Computed values

[optB88-vdW//r2SCAN+rVV10] OH-terminated amorphous SiO2 (4.1 OH nm⁻²), tetrakis(tert-butoxo)hafnium adsorbed on a full inhibitor layer of trimethoxy(propyl)silane (bound by Si(nPr)(OMe)3 + H* → SiC5H13O2* + CH4O; 2.8 per nm²), less one molecule per cell,, 1.45 nm² surface unit cell (remark: not checked against measurements; crowded by its periodic images; one patch of a glass that a learned potential made; the slab has a lower form): E_ads of the molecule (negative = bound) = -1.41 eV